{"formula": "iridium", "sg": "Fm-3m", "case": "free-standing 1.16 nm thick (100) film, thickness: 6 atomic layers, top-side adsorbate: ordered N at 6.7 atoms/nm², temperature: 300 K, transport direction: [001]", "xc": "RPBE on rescaled r2SCAN geometries", "remark": "not checked against measurements", "ballistic conductance normalised to width [G₀/nm]": 20.3, "specific ballistic conductance G_b/A [×10¹⁵ S/m²]": 1.35, "per-area ballistic conductance ratio (G/A)/(G/A)_bulk": 0.671, "conductivity ratio σ/σ_bulk assuming equal, constant relaxation times": 0.411, "ballistic conductance relative to the clean film along the same crystal direction": 0.788}
{"formula": "Ru", "sg": "P63/mmc", "case": "free-standing 0.64 nm thick (0001) film, 3 atomic layers, 300 K, current along [11-20]", "xc": "r²SCAN", "remark": "not checked against measurements", "width-normalized ballistic conductance at ΔE_F = -0.2 eV [G₀/nm]": 11.4, "width-normalized ballistic conductance at ΔE_F = -0.1 eV [G₀/nm]": 12.4, "width-normalized ballistic conductance at ΔE_F = +0.1 eV [G₀/nm]": 13.6, "width-normalized ballistic conductance at ΔE_F = +0.2 eV [G₀/nm]": 14.1}
{"formula": "tungsten silicide", "sg": "I4/mmm", "case": "free-standing 0.78 nm thick (001) film, [010] transport at 300 K, 6 atomic layers, two Si-terminated surfaces with an as-cut outer Si–W interlayer distance of 1.29 Å", "xc": "r²SCAN", "remark": "not checked against measurements", "ballistic conductance normalised to width [G₀/nm]": 4.39, "specific ballistic conductance G_b/A [×10¹⁵ S/m²]": 0.436, "per-area ballistic conductance ratio (G/A)/(G/A)_bulk": 3.39, "conductivity ratio σ/σ_bulk assuming equal, constant relaxation times": 2.03}
{"formula": "elemental rhodium", "sg": "Fm-3m", "case": "free-standing 3.08 nm thick (111) film, 14 monolayers, 300 K, transport along [10-1]", "xc": "PBEsol + non-self-consistent spin-orbit coupling on rescaled r2SCAN geometries", "remark": "not checked against measurements; functionals differ widely on its moments", "width-normalized ballistic conductance at ΔE_F = -0.2 eV [G₀/nm]": 75.8, "width-normalized ballistic conductance at ΔE_F = -0.1 eV [G₀/nm]": 73.7, "width-normalized ballistic conductance at ΔE_F = +0.1 eV [G₀/nm]": 73.0, "width-normalized ballistic conductance at ΔE_F = +0.2 eV [G₀/nm]": 72.9}
{"formula": "Al3Sc", "sg": "Pm-3m", "case": "free-standing 0.47 nm thick (111) film, 2 atomic layers, 300 K, current along [10-1]", "xc": "PBEsol on rescaled r2SCAN geometries", "remark": "not checked against measurements", "ballistic conductance normalised to width [G₀/nm]": 5.17, "specific ballistic conductance G_b/A [×10¹⁵ S/m²]": 0.852, "per-area ballistic conductance ratio (G/A)/(G/A)_bulk": 1.48, "conductivity ratio σ/σ_bulk assuming equal, constant relaxation times": 0.730}
{"formula": "Mo3Al", "sg": "Pm-3n", "case": "free-standing 0.68 nm thick (100) film, transport at 300 K along the in-plane <100> axis of higher resistivity, slab of 5 atomic layers ending in Al/Mo planes on both sides", "xc": "RPBE on rescaled r2SCAN geometries", "remark": "not checked against measurements; functionals differ widely on its moments", "width-normalized ballistic conductance at ΔE_F = -0.2 eV [G₀/nm]": 7.03, "width-normalized ballistic conductance at ΔE_F = -0.1 eV [G₀/nm]": 6.62, "width-normalized ballistic conductance at ΔE_F = +0.1 eV [G₀/nm]": 5.79, "width-normalized ballistic conductance at ΔE_F = +0.2 eV [G₀/nm]": 5.81}
{"formula": "titanium(III) nitride", "sg": "Fm-3m", "case": "free-standing 0.85 nm thick (100) film, 4 monolayers, 300 K, transport along [001]", "xc": "r²SCAN", "remark": "not checked against measurements", "ballistic conductance normalised to width [G₀/nm]": 12.2, "specific ballistic conductance G_b/A [×10¹⁵ S/m²]": 1.12, "per-area ballistic conductance ratio (G/A)/(G/A)_bulk": 0.993, "conductivity ratio σ/σ_bulk assuming equal, constant relaxation times": 0.858}
{"formula": "molybdenum monophosphide", "sg": "P-6m2", "case": "free-standing 1.78 nm thick (11-20) film, 11 monolayers, 300 K, transport along [1-100]", "xc": "PBEsol on rescaled r2SCAN geometries", "remark": "not checked against measurements; functionals differ widely on its moments", "width-normalized ballistic conductance at ΔE_F = -0.2 eV [G₀/nm]": 8.09, "width-normalized ballistic conductance at ΔE_F = -0.1 eV [G₀/nm]": 8.56, "width-normalized ballistic conductance at ΔE_F = +0.1 eV [G₀/nm]": 8.42, "width-normalized ballistic conductance at ΔE_F = +0.2 eV [G₀/nm]": 7.16}
{"formula": "ruthenium monoaluminide", "sg": "Pm-3m", "case": "free-standing 1.9 nm thick (110) film, 9 monolayers, 300 K, transport along [001]", "xc": "PBEsol on rescaled r2SCAN geometries", "remark": "not checked against measurements; functionals differ widely on its moments", "width-normalized ballistic conductance at ΔE_F = -0.2 eV [G₀/nm]": 29.6, "width-normalized ballistic conductance at ΔE_F = -0.1 eV [G₀/nm]": 29.6, "width-normalized ballistic conductance at ΔE_F = +0.1 eV [G₀/nm]": 28.5, "width-normalized ballistic conductance at ΔE_F = +0.2 eV [G₀/nm]": 24.5}
{"formula": "cobalt disilicide", "sg": "Fm-3m", "case": "free-standing 1.84 nm thick (111) film, 18 atomic layers, Si termination top and bottom, bulk-truncated d_12(Si–Co) = 0.77 Å, ordered F adatoms (8.2 nm⁻²) on the top face only, 300 K, I ∥ [1-21]", "xc": "PBEsol on rescaled r2SCAN geometries", "remark": "not checked against measurements; partly reconstructed from the ideal cut", "width-normalized ballistic conductance at ΔE_F = -0.2 eV [G₀/nm]": 16.8, "width-normalized ballistic conductance at ΔE_F = -0.1 eV [G₀/nm]": 16.4, "width-normalized ballistic conductance at ΔE_F = +0.1 eV [G₀/nm]": 15.2, "width-normalized ballistic conductance at ΔE_F = +0.2 eV [G₀/nm]": 14.1}
{"formula": "copper", "sg": "Fm-3m", "case": "free-standing 1.24 nm thick (111) film, thickness: 6 atomic layers, top-side adsorbate: ordered N at 9 atoms/nm², temperature: 300 K, transport direction: [1-21]", "xc": "PBEsol on rescaled r2SCAN geometries", "remark": "not checked against measurements", "width-normalized ballistic conductance at ΔE_F = -0.2 eV [G₀/nm]": 13.7, "width-normalized ballistic conductance at ΔE_F = -0.1 eV [G₀/nm]": 14.3, "width-normalized ballistic conductance at ΔE_F = +0.1 eV [G₀/nm]": 12.9, "width-normalized ballistic conductance at ΔE_F = +0.2 eV [G₀/nm]": 11.7}
{"formula": "elemental tantalum", "sg": "Im-3m", "case": "free-standing 0.5 nm thick (100) film, 3 monolayers, 300 K, transport along [001]", "xc": "r²SCAN", "remark": "not checked against measurements", "width-normalized ballistic conductance at ΔE_F = -0.2 eV [G₀/nm]": 8.26, "width-normalized ballistic conductance at ΔE_F = -0.1 eV [G₀/nm]": 7.84, "width-normalized ballistic conductance at ΔE_F = +0.1 eV [G₀/nm]": 5.99, "width-normalized ballistic conductance at ΔE_F = +0.2 eV [G₀/nm]": 4.37}